At the PBE+D3(BJ) level, HfNBr (space group Pmmn) shows a computed smallest valence-to-conduction band gap at the same k-point of 2.128 eV.